Computed values

DFT-r2SCAN predicts that an O atom (bonded to 2 In and 1 Ga; to 3 In and 1 Ga without the defect; 3.43 Å from the defect) at interstitial H (charge -1; as H on metal; nearest metals In at 1.8 Å, In at 2.0 Å, Ga at 2.4 Å, In at 2.9 Å and In at 3.5 Å) in amorphous indium-gallium oxide (3:1 In:Ga) (remark: such values missed their lab check; a learned potential made the glass; usually not the lowest form at this charge; includes a lasting rearrangement of the glass) has a ¹⁷O quadrupolar coupling constant C_Q of 3.66 MHz and an electric-field-gradient (EFG) asymmetry η of 0.38.
r2SCAN-D4/SMD//B3LYP-D4 gives the splitting of the Ti–N bond of Ti(OH)₃-NHTi(OH)₃ (a molecular model of the oxidised surface of titanium nitride) on reaction with H₃PO₄ in water (3 further explicit waters, etchant at 1 mol/L, a path on which the metal first binds the new group) (remark: this method missed its lab check; the change with temperature is unreliable; the metal has fewer neighbors than in many solids, so may react far more easily than its film; the metal may hold too few waters; ωB97M-V's barriers on metals are below measured ones; forms with a further bridge, which can be much lower, were left out) a common logarithm of the transition-state theory (TST) rate per bond per second in 1 molar etchant at 80 °C of 7.4 and a common logarithm of the transition-state theory (TST) rate per bond per second in 1 molar etchant at 160 °C of 8.4.
rev-vdW-DF2 gives the reaction CH2CHC(C)O* → CHCHC(C)O* + H* on Ru(10-15) (remark: not checked against measurements) a ΔrE for separately adsorbed species of 0.07 eV.
PBEsol on HSE06 geometries predicts that the model's 4 O atoms bonded to three In and one Zn in the amorphous InGaZnO4 in a stack of amorphous Al2O3 on amorphous InGaZnO4 (remark: atoms' shifts narrowly missed their lab check; one small model of the interface) has an average O 1s binding-energy shift in the initial-state approximation, referenced to the mean of the oxygen atoms inside the amorphous InGaZnO₄ of -0.04 eV, a min. initial-state O 1s CLS (vs. a-InGaZnO₄ interior average) of -0.23 eV and a highest initial-state O 1s CLS from the average line in the interior of the amorphous InGaZnO₄ of 0.08 eV.
HSE06 ΔSCF on r2SCAN geometries predicts that Al_Ge in Ge (at the measured lattice, charge -1, atom: Ge with 1 Al at 2.44 Å and 3 Ge at 2.44 Å, 2.4 Å from the defect) (remark: such values missed their lab check; one k-point can split like atoms by about 0.3 eV) has a ΔBE(Ge 2p) vs. defect-free bulk of -0.61 eV.
transition-state theory on HSE06-D3(BJ)//r2SCAN+rVV10 predicts that RuO4 adsorbed on a full inhibitor layer of butylphosphonic acid (bound by BuPO3H2 + OH* → PC4H10O3* + H2O; 3.4 per nm²), less one molecule per cell, on amorphous SiO₂ surface with an OH density of 4.1 nm⁻² (1.45 nm² cell, gas at 10 Pa) (remark: not checked against measurements; one patch of a glass that a learned potential made; the slab has a lower form; with estimated vibrations) has a log10 of the equilibrium fractional coverage by the intact molecule at 250 °C, ignoring reactions of -5.6.
harmonic transition-state theory on RPBE//rev-vdW-DF2 predicts that C₂H₅* ⟶ C₂H₄* + H* at the Si-terminated (011) facet of IrSi (lattice constants b < a < c) has a log10 of the forward rate constant in s⁻¹ at 200 °C of -0.8, a log10 of the forward rate constant in s⁻¹ at 300 °C of 1.6, a log10 of the forward rate constant in s⁻¹ at 400 °C of 3.3 and a 300 °C reverse rate constant per site at unit coverages, log10(k/s⁻¹) of 7.9.
transition-state theory on r2SCAN+rVV10 (no better than guessing on published processes) gives the initial uptake of SiCl4 with no inhibitor on bare Si(100), with buckled dimers (p(2×2)) versus dried amorphous SiO2, with strained, exposed Si and 1.4 free OH per nm² (precursor at 10 Pa) (remark: this method missed its lab check on sticking probabilities; first steps on ideal surfaces, not a film's selectivity; one patch of a glass that a learned potential made; the limits are for a further step that takes 1 s or no time; the slab has a lower form; this approach missed its lab check on selectivity; uptake on bare Si may be too low) a lower limit of the log10 uptake rate ratio (bare Si to dried SiO₂) at 400 °C of 1.9, a lower limit of the log10 uptake rate ratio (bare Si to dried SiO₂) at 500 °C of 1.9, a lower limit of the log10 uptake rate ratio (bare Si to dried SiO₂) at 600 °C of 1.7, an upper bound on log₁₀[r_uptake(bare Si)/r_uptake(dried SiO₂)] at T = 400 °C of 3.4, an upper bound on log₁₀[r_uptake(bare Si)/r_uptake(dried SiO₂)] at T = 500 °C of 4.1 and an upper bound on log₁₀[r_uptake(bare Si)/r_uptake(dried SiO₂)] at T = 600 °C of 3.7.
r2SCAN on r2SCAN+rVV10 geometries gives an O atom (in C4O4W; bonded to C; one of 3 alike) of reacted W(CO)6 (split into C4O4W (on Rh) and 2 × CO (on Rh)) on bare Rh(111) (coverage 1.01 per nm²) (remark: other products may be lower; a charge-transfer final state, so the main line may lie higher) an atoms-in-molecules (AIM) charge on O with the core vacancy present and its charge counted of -0.72 e and a gain in QTAIM electron population of the adsorbate due to the core hole (exaggerates the charge transfer) of 0.92.
HSE06 on r2SCAN geometries gives an O atom (bonded to 1 In and 2 Ga; 3.59 Å from the defect) at interstitial H (charge -1; as a hydroxyl; nearest metals Ga at 2.4 Å, In at 2.6 Å, Ga at 2.9 Å, Ga at 3.0 Å and Ga at 3.1 Å) in amorphous indium-gallium oxide (1:1 In:Ga) (remark: such values missed their lab check; a learned potential made the glass; metals trap two of the electrons, and in HSE06 such forms are almost never as stable as charge +1; includes a lasting rearrangement of the glass) a ¹⁷O quadrupolar coupling constant C_Q of 3.89 MHz.
r2SCAN+rVV10 gives tricarbonyl(trimethylenemethane)ruthenium adsorbed on a full inhibitor layer of ethanol (bound by EtOH + OH* → C2H5O* + H2O; 5.4 per nm²) on amorphous Al2O3 with 7.2 OH per nm² (1.11 nm² cell) (remark: one patch of a glass that a learned potential made; the slab has a lower form) a d(O_mol···H_inh), shortest of 2.47 Å, a z(Ru, precursor) − z(top heavy atom, undisturbed layer) of 1.3 Å and a Bader charge of the adsorbate of -0.02 e.
r2SCAN+rVV10 gives interstitial Ti inside the layer in free-standing monolayer 2H-WS2 a ground-state charge for electron chemical potential at midgap of 0.00 e.
rev-vdW-DF2 predicts that the reaction N(CH3)2* → CH3NCH2* + H* on Al/Ni-terminated NiAl(110) (remark: this method missed its lab check) has a barrier height from the adsorbed reactant to the transition state of 0.82 eV.
optB88-vdW//r2SCAN+rVV10 gives the reaction SiH(NMe2)3 → Si(NMe2)3* + H* (SiH(NMe2)3 = tris(dimethylamino)silane) at a full inhibitor layer of (dimethylamino)trimethylsilane (bound by SiMe3(NMe2) → SiC5H14N* + ½ H2; 2.0 per nm²), less one molecule per cell, on bare W(110) surface (1.48 nm² cell) (remark: not checked against measurements) a reaction energy from the separated reactants to the adsorbed products of -2.78 eV.
rev-vdW-DF2//r2SCAN+rVV10 predicts that gaseous InHF2 (remark: only r2SCAN+rVV10 has a lab check's verdict) has an energy change on forming the dimer from two monomers, per dimer of -1.86 eV.
rev-vdW-DF2 predicts that a parallel bilayer of ZrSe2 on GaSe in AbbA CaB stacking (sites lettered from the bottom, anions in capitals, strained to a common lattice) (remark: not checked against measurements) has an electrostatic potential jump from the vacuum below to the vacuum above of 14.4 mV, an interlayer shear mode frequency in the rigid-layer approximation of 11.2 cm⁻¹ and a rigid-layer LBM frequency of 27.5 cm⁻¹.
rev-vdW-DF2 with HSE06 band edges gives Be_Pb in O₃PbZr [No. 55] (on the 4g site with 4 O neighbours at a mean 2.50 Å, with the pure elements as reservoirs) (remark: a lower state may be missing; not checked against measurements) a formation energy ΔEf with the Fermi level at the center of the bandgap of -1.80 eV and an energetically most favorable charge state, Fermi level halfway between VBM and CBM of 0.00 e.
ωB97M-V/SMD//B3LYP-D4 gives the aqueous cleavage of the Si-N bond of SiF3-NHSiH3 (a cluster model of silicon nitride) by OH⁻ (3 further explicit waters, etchant at 1 mol/L, associative path) (remark: this method missed its lab check) a Gibbs free energy of the fourth transition state (Si-N bond cleavage) relative to the separated reactants at 25 °C of -42.7 kJ mol⁻¹ and a Gibbs free energy change from the separated reactants to the product complex at 25 °C of -95.4 kJ mol⁻¹.
r2SCAN-D4/SMD//B3LYP-D4 predicts that the aqueous cleavage of the Sb-O bond of Sb(OH)2-OSb(OH)2 (a cluster model of the native oxide of a III-V compound of Sb) by HCl (3 further explicit waters, etchant at 1 mol/L, its parts already together, associative path) (remark: this method missed its lab check; in ωB97M-V/SMD it lies below a neighboring minimum, so is no barrier from that side) has a Gibbs energy of activation for TS1 measured from the separated reactants (Sb-Cl formation and H transfer, 25 °C) of 0.1 kJ mol⁻¹.
scalar-relativistic r2SCAN predicts that an isolated pair of neutral I and W atoms (lowest electronic state found) has an energy of the second-lowest electron configuration found relative to the lowest at r = 0.45 Å of 0.75 eV, an energy of the second-lowest electron configuration found relative to the lowest at r = 0.5 Å of 0.85 eV, an energy of the second-lowest electron configuration found relative to the lowest at r = 0.7 Å of 0.80 eV, an energy of the second-lowest electron configuration found relative to the lowest at r = 0.9 Å of 0.45 eV, an energy of the second-lowest electron configuration found relative to the lowest at r = 1 Å of 0.46 eV and an energy of the second-lowest electron configuration found relative to the lowest at r = 1.1 Å of 0.91 eV.
ωB97M-V//r2SCAN+rVV10 predicts that HBr on amorphous InGaZnO₄ with 6.9 OH/nm² (coverage 0.86 per nm², intact) (remark: not checked against measurements; one small patch, and a learned potential made the glass; the surface is metastable, as it has a lower form; at best metastable, as a reacted form is lower in r2SCAN+rVV10) has an adsorbate binding energy Eb (more negative = stronger binding) of -0.36 eV.
rev-vdW-DF2 gives splitting of Al(C₂H₅)₃Cl* into Al(C₂H₅)₂Cl* and C₂H₅* on Al-terminated γ-TiAl(110) (remark: this method missed its lab check; only an estimate, as no saddle converged) a barrier height from the adsorbed reactant to the transition state of 0.44 eV.
PBEsol on r2SCAN geometries gives Mo_Ti in Al₃Ti [No. 139] (rich limits set by the pure elements or spontaneous vacancies, ignoring other compounds) (remark: not checked against measurements) a dissolution energy of Mo from bulk Mo (Ti-rich) of 0.20 eV and a dissolution energy of Mo from bulk Mo (Al-rich) of -1.42 eV.
transition-state theory on RPBE//r2SCAN+rVV10 gives the reaction PH3(g) + H* → PH2* + H2(g) (exchange with a surface group; the two bonds swap partners) at a surface Ge atom next to Ge on Si(001)-2x1:H (2.36 nm² cell) (remark: not checked against measurements) a common logarithm of the barrier-crossing frequency per free site, in s⁻¹, from the gas at 1 Torr and 400 °C of -13.5, a common logarithm of the barrier-crossing frequency per free site, in s⁻¹, from the gas at 1 Torr and 600 °C of -9.6, a common logarithm of the barrier-crossing frequency per free site, in s⁻¹, from the gas at 1 Torr and 800 °C of -7.1 and a common logarithm of the barrier-crossing frequency per free site, in s⁻¹, from the gas at 1 Torr and 1000 °C of -5.4.